Sr2HfZrP4 (space group P2/m) | HSE06 | formation energy -1.36 eV atom⁻¹
Cd3HgS2Te2 (space group P3m1) | r2SCAN | formation energy -0.53 eV atom⁻¹
MgGaIrCa (space group R3m) | optB88-vdW | formation energy -0.43 eV atom⁻¹
MgAg2SiS4 (space group I-42m) | vdW-DF2 | formation energy -0.84 eV atom⁻¹
Ga2CuLiO4 (space group P-6m2) | RPA@r2SCAN | formation energy -1.80 eV atom⁻¹
ScFBrI (space group R3m) | vdW-DF-C09 | formation energy -2.80 eV atom⁻¹
Mo2SSeTe2 (space group Pm) | optB88-vdW | formation energy -0.45 eV atom⁻¹
Sc2PbGeO6 (space group R3) | optB88-vdW (remark: doubtful: it includes the strain energy of another functional's geometry) | formation energy -2.68 eV atom⁻¹
PtRhRuV (space group Pmmm) | PBEsol | formation energy -0.38 eV atom⁻¹
V3ZrB4 (space group Pmm2) | optB86b-vdW (remark: doubtful: it includes the strain energy of another functional's geometry) | formation energy -0.75 eV atom⁻¹
LaInO3 (lanthanum indate) (space group R-3c) | RPA@r2SCAN | formation energy -2.73 eV atom⁻¹
D022 Ni3Mo (space group I4/mmm) | PBEsol | formation energy -0.10 eV atom⁻¹
Cs2AgF5 (space group P4/mmm) | rVV10 (remark: doubtful: it includes the strain energy of another functional's geometry) | formation energy -2.10 eV atom⁻¹
AlGaAsSb (space group P3m1) | r2SCAN | formation energy -0.36 eV atom⁻¹
Ni2YSiP (space group I4mm) | r2SCAN+rVV10 | formation energy -1.04 eV atom⁻¹
Nb2Cu3O8 (space group P-1) | vdW-DF-cx (remark: not the ground state; doubtful: it includes the strain energy of another functional's geometry) | formation energy -1.86 eV atom⁻¹
RhCoCs2S4 (space group Imm2) | PET-OMat-S (machine-learned potential) (remark: doubtful: it relaxed to a cell whose proportions differ from the given one's by over 8%) | formation energy -0.71 eV atom⁻¹
MgZn4SeTe4 (space group R3m) | AM05 (remark: doubtful: it includes the strain energy of another functional's geometry) | formation energy -0.51 eV atom⁻¹
RbK3I4Br2Cl2 (space group P1) | r2SCAN | formation energy -1.50 eV atom⁻¹
MgInAlO4 (space group Imma) | HSE06 | formation energy -2.45 eV atom⁻¹
Pt2ZrSe4Te2 (space group P3m1) | rVV10 | formation energy -0.58 eV atom⁻¹
NiB4 (space group R-3m) | TM | formation energy -0.06 eV atom⁻¹
SnZnAg2S3Se (space group P1) | PET-MAD-S 1.6 (machine-learned potential) | formation energy -0.50 eV atom⁻¹
La2Te2S (space group R-3m) | RPA@r2SCAN | formation energy -1.77 eV atom⁻¹
kesterite copper cadmium germanium sulfide | SOGGA | formation energy -0.41 eV atom⁻¹
W2Ti2CN (space group Imm2) | PBEsol | formation energy -0.63 eV atom⁻¹
Al6PdGe2 (space group P-62m) | PET-OMAD-S (machine-learned potential) | formation energy -0.19 eV atom⁻¹
HgZn2In2O6 (space group R3m) | r2SCAN+D3(BJ)-ATM (remark: doubtful: it includes the strain energy of another functional's geometry) | formation energy -1.41 eV atom⁻¹
Cu4RuHf (space group F-43m) | SCAN | formation energy -0.15 eV atom⁻¹
BSeF (space group Amm2) | mBEEF (remark: doubtful: it includes the strain energy of another functional's geometry) | formation energy -1.37 eV atom⁻¹
Ga3AlN2As2 (space group P3m1) | PBEsol | formation energy -0.14 eV atom⁻¹
FeZr2 (space group Cmcm) | OFR2 (remark: doubtful: it includes the strain energy of another functional's geometry) | formation energy -0.09 eV atom⁻¹